PBEsol gives AgCuS in Cmcm (-3% biaxial strain in the (001) plane, other dimensions held) (remark: without LO-TO splitting) an ω_max(Γ) of 348 cm^-1. r2SCAN predicts that HfHgGa2 in P4/mmm (remark: without LO-TO splitting) has an ω_max(Γ) of 186 cm^-1.